Calculated properties

Calculations on a P_Al^{0} center in ordered AlP0.5As0.5 (R-3m) (52 atoms per supercell, pure elements as reference) with MACE-MPA-0 (machine-learned potential) yield a formation enthalpy of 1.2 eV. Calculations on a sheet of 3R-molybdenum(IV) selenide (R3m) (1 monolayer) with PBE+D3(BJ) yield a theoretical lowest direct band-gap energy E_dir of 1.557 eV. Experiment gives bulk MoSe2 (P63/mmc) a smallest direct gap of 1.57 eV (300 K, A exciton transition energy, exciton binding not added).